Q: What does SevenNet-l3i5 (machine-learned potential) give for rhombohedral NiCo2Nb(0001) surface [R-3m, No. 166] (6.2 Å film)?
A: The surface energy is 1.97 J/m^2.